Relaxed structures from a DFT study of F on Te's site next to a vacancy of Cd in CdTe (F-43m)

They can include metastable forms, forms that only their symmetry keeps from distorting, and reference structures, such as a clean host or a free molecule. Many lattices were held, and may come from another functional. Learned potentials proposed many of the starting structures, and made any amorphous part.

A supercell with the defect (107 Cd, 1 F and 107 Te atoms, charge -1), relaxed in r2SCAN:
215
Lattice="0 0 19.6721 0 19.6724 0 -19.6724 0 0" pbc="T T T"
Cd -13.128 6.528 -0.001
Cd -3.278 9.834 -0.001
Cd -6.545 13.124 0.007
Cd -16.498 3.18 0.083
Cd -3.096 16.33 0.147
Te -18.227 1.473 1.453
Te -11.489 1.638 1.634
Te -4.917 1.716 1.567
Te -14.782 4.893 1.621
Te -8.214 4.932 1.63
Te -1.635 4.927 1.635
Te -18.031 8.194 1.64
Te -11.491 8.197 1.631
Te -4.92 8.195 1.643
Te -14.766 11.487 1.634
Te -8.196 11.479 1.64
Te -1.633 11.478 1.633
Te -18.019 14.78 1.565
Te -11.484 14.76 1.639
Te -14.795 18.041 1.629
Te -8.212 18.042 1.638
Te -4.904 14.745 1.668
F -1.765 17.033 1.776
Cd -16.504 0.108 3.149
Cd -19.529 3.26 3.118
Cd -0.139 16.326 3.103
Cd -16.425 13.147 3.249
Cd -13.148 16.42 3.244
Cd -6.587 16.384 3.246
Cd -9.856 0.013 3.284
Cd -13.148 3.272 3.272
Cd -6.568 3.306 3.26
Cd -16.386 6.545 3.274
Cd -3.271 6.546 3.271
Cd -9.864 6.558 3.278
Cd -13.126 9.849 3.269
Cd -6.573 9.82 3.276
Cd 0.001 9.834 3.278
Cd -9.846 13.121 3.27
Cd -3.298 13.072 3.298
Cd -3.61 0.391 3.609
Te -18.157 18.018 4.748
Te -14.79 1.61 4.888
Te -8.188 1.643 4.911
Te -1.566 1.715 4.916
Te -18.039 4.913 4.905
Te -11.491 4.905 4.915
Te -4.918 4.918 4.919
Te -14.755 8.203 4.915
Te -8.209 8.184 4.922
Te -1.643 8.196 4.92
Te -4.935 11.443 4.935
Te -18.035 11.488 4.908
Te -11.484 11.484 4.919
Te -1.668 14.744 4.905
Te -14.779 14.774 4.898
Te -8.201 14.757 4.92
Te -11.49 18.032 4.91
Te -4.93 18.003 4.928
Cd -16.501 16.432 6.446
Cd -16.396 3.27 6.53
Cd -19.668 6.551 6.544
Cd -16.401 9.844 6.549
Cd -13.142 13.141 6.537
Cd -0.008 13.124 6.544
Cd -9.852 16.402 6.548
Cd 0.001 19.623 6.523
Cd -13.149 19.668 6.542
Cd -9.849 3.269 6.554
Cd -3.26 3.304 6.567
Cd -6.562 6.546 6.561
Cd -13.128 6.552 6.553
Cd -9.841 9.839 6.554
Cd -3.279 9.819 6.572
Cd -6.558 13.115 6.552
Cd -3.251 16.383 6.583
Cd -6.574 19.669 6.57
Te -14.81 18.011 8.144
Te -18.041 1.616 8.166
Te -11.489 1.623 8.189
Te -4.913 1.642 8.187
Te -14.762 4.906 8.191
Te -8.201 4.903 8.201
Te -1.631 4.93 8.214
Te -18.034 8.197 8.192
Te -11.479 8.192 8.194
Te -4.922 8.183 8.21
Te -14.755 11.481 8.19
Te -8.199 11.478 8.199
Te -1.641 11.478 8.196
Te -18.041 14.769 8.173
Te -11.484 14.758 8.191
Te -4.923 14.755 8.199
Te -8.204 18.026 8.203
Te -1.642 18.041 8.21
Cd -9.843 0 9.843
Cd -19.665 3.254 9.83
Cd -13.122 3.268 9.836
Cd -6.555 3.269 9.847
Cd -16.402 6.547 9.833
Cd -9.837 6.554 9.837
Cd -13.118 9.837 9.834
Cd -6.555 9.838 9.84
Cd 0.002 9.837 9.839
Cd -16.398 13.131 9.818
Cd -9.838 13.125 9.837
Cd -3.273 13.121 9.844
Cd -19.666 16.391 9.843
Cd -13.142 16.41 9.809
Cd -6.55 16.402 9.849
Cd -16.393 19.667 9.83
Cd -3.284 0.014 9.855
Cd -3.279 6.556 9.864
Te -14.758 1.631 11.475
Te -8.188 1.622 11.489
Te -1.633 1.637 11.489
Te -18.029 4.899 11.472
Te -11.474 4.909 11.474
Te -4.916 4.904 11.491
Te -14.753 8.189 11.469
Te -8.194 8.192 11.479
Te -1.631 8.196 11.491
Te -18.032 11.489 11.469
Te -11.474 11.478 11.474
Te -4.918 11.483 11.483
Te -14.755 14.761 11.466
Te -8.192 14.759 11.483
Te -1.64 14.76 11.482
Te -18.035 18.038 11.483
Te -11.482 18.024 11.48
Te -4.911 18.032 11.488
Cd -16.41 3.25 13.141
Cd -9.836 3.269 13.121
Cd -3.272 3.272 13.148
Cd -13.12 6.545 13.119
Cd 0.001 6.527 13.127
Cd -6.554 6.551 13.126
Cd -16.394 9.837 13.104
Cd -9.835 9.838 13.118
Cd -3.269 9.848 13.125
Cd -19.665 13.129 13.128
Cd -13.113 13.129 13.113
Cd -6.54 13.139 13.139
Cd -16.387 16.399 13.127
Cd -9.811 16.413 13.138
Cd -3.247 16.419 13.146
Cd -13.132 19.661 13.13
Cd -6.542 19.668 13.149
Cd -19.668 0.001 13.164
Te -18.022 8.185 14.743
Te -14.746 11.472 14.744
Te -18.033 1.636 14.791
Te -11.476 1.631 14.757
Te -4.886 1.609 14.791
Te -14.752 4.907 14.751
Te -8.191 4.906 14.762
Te -1.62 4.892 14.781
Te -11.469 8.189 14.752
Te -4.915 8.202 14.754
Te -8.19 11.481 14.756
Te -1.635 11.488 14.766
Te -18.031 14.766 14.761
Te -11.465 14.762 14.755
Te -4.9 14.773 14.777
Te -14.779 18.049 14.778
Te -8.145 18.011 14.809
Te -1.63 18.038 14.794
Cd -13.143 3.25 16.409
Cd -6.531 3.27 16.396
Cd -16.403 6.529 16.402
Cd -9.835 6.547 16.4
Cd -3.275 6.544 16.383
Cd -19.669 9.818 16.382
Cd -13.104 9.838 16.39
Cd -6.547 9.843 16.399
Cd -16.384 13.125 16.383
Cd -9.82 13.132 16.398
Cd -3.25 13.15 16.423
Cd -13.128 16.399 16.385
Cd -9.831 19.668 16.392
Cd -3.149 0.106 16.505
Cd -0.084 3.179 16.496
Cd -6.446 16.431 16.5
Cd -19.53 16.51 16.454
Cd -16.498 19.577 16.497
Te -14.793 1.638 18.032
Te -8.167 1.616 18.04
Te -18.03 4.891 18.029
Te -11.473 4.899 18.029
Te -4.903 4.911 18.039
Te -14.743 8.186 18.022
Te -8.192 8.197 18.033
Te -1.641 8.194 18.029
Te -18.012 11.451 18.011
Te -11.47 11.488 18.032
Te -4.908 11.488 18.035
Te -14.762 14.767 18.03
Te -8.174 14.769 18.041
Te -1.566 14.781 18.021
Te -11.485 18.039 18.033
Te -1.449 1.47 18.226
Te -4.746 18.015 18.159
Te -18.213 18.205 18.21
Cd -3.117 3.257 19.528
Cd -16.455 16.511 19.529
Cd -19.644 13.101 19.643
Cd -13.163 0.004 19.666
Cd -9.83 3.255 19.665
Cd -19.656 6.537 19.653
Cd -6.544 6.551 19.666
Cd -16.384 9.818 19.666
Cd -9.839 9.836 19.67
Cd -13.13 13.13 19.663
Cd -9.848 16.391 19.662
Cd -6.522 19.624 19.668
